DFT results

Within SG4, Cu4Zr2Se3S3 (space group Cm, No. 8) is found to have a ΔE_mix vs. C2/m Cu2ZrS3 and C2/m Cu2ZrSe3 of 9.258 meV atom⁻¹.